B interstitial within a freestanding 2H-WS₂ monolayer / r²SCAN+rVV10 with spin–orbit coupling (remark: the same atoms are lower as another defect; such values missed their lab check) / transition level above valence band (+1/0): 0.83 eV / transition level below conduction band (+1/0): 0.88 eV / transition level relative to the vacuum level (+1/0): -4.89 eV / transition level above valence band (0/-1): 1.29 eV / transition level below conduction band (0/-1): 0.43 eV / transition level relative to the vacuum level (0/-1): -4.44 eV
wurtzite GaN (space group P63mc), Cd on Ga's site next to a vacancy of N, net spin 1 μB at charge +1 and 0 μB at charge 0 / r2SCAN (remark: one charge is never the lowest (negative U); this method missed its lab check) / transition level above valence band (+1/0): 0.06 eV / transition level below conduction band (+1/0): 2.31 eV
ferroelectric orthorhombic HfO₂, vacancy–H complex (V_Hf–Hᵢ), most stable configuration of each charge state / r2SCAN (remark: not checked against measurements) / transition level above valence band (-1/-3): 0.82 eV / pressure coefficient of the transition level's height above the valence band (-1/-3): 8 meV/GPa / pressure coefficient of the transition level's depth below the conduction band (-1/-3): 3 meV/GPa
In₄AsP₃ (space group P4̄3m), B interstitial, alloy with an ordered atomic arrangement / r²SCAN+rVV10 with HSE06 band edges (remark: a charge may not be stable; a lower state may be missing) / transition level above valence band (+3/+1): 0.19 eV / transition level below conduction band (+3/+1): 0.96 eV
beta-Si3N4 (space group P63/m), P on Si's site next to interstitial H, net spin 1 μB at charge +1 and 0 μB at charge 0 / r2SCAN (remark: it has rearranged away from the named sites; one charge is never the lowest (negative U); this method missed its lab check) / transition level above valence band (+1/0): 0.69 eV / transition level below conduction band (+1/0): 4.30 eV
HfZrO₄ (space group Pc), substitutional Cr on the Hf site, ordered alloy, ground-state structure in each charge state / HSE06 (remark: not checked against measurements) / transition level above valence band (0/-1): 1.66 eV / pressure coefficient of the transition level's height above the valence band (0/-1): 11 meV/GPa / pressure coefficient of the transition level's depth below the conduction band (0/-1): 0 meV/GPa
additional Ca atom in F-doped silica glass (SiOF) with 7% F, most stable site in each amorphous cell, cell-averaged / r²SCAN+rVV10 on r²SCAN geometries (remark: not checked against measurements; the glass is a bond-switching model) / transition level above valence band (+2/0): 3.98 eV
monoclinic As2Se3 (space group P21/c), F on Se's site, on the 4e site with 2 As neighbours at a mean 2.41 Å / HSE06 (remark: this method missed its lab check) / transition level above valence band (+1/0): 0.97 eV / transition level below conduction band (+1/0): 1.08 eV / transition level above valence band (0/-1): 1.22 eV / transition level below conduction band (0/-1): 0.83 eV